DFT results

1. boron phosphide (BP), 2D slab: DFT (PBE) ionization energy 5.13 eV
2. epsilon-indium(III) sulfide(0001), 11.7 Å film: DFT (PBE) ionization energy 6.71 eV